Crystal, Space group, Case, Theory, Remark, Quadrupole coupling eQVzz/h of ¹¹⁵In [MHz], Net spin on the atom (in its Voronoi cell) [electrons]
bixbyite In2O3, Ia-3, "vacancy of O, charge +1, spin 1/2, about C1 symmetry, nucleus: In with 5 O at 2.11 to 2.16 Å, 4.06 Å from the atom with the most spin", PBEsol on HSE06 geometries, probably depends on the cell's size, 222, 0.054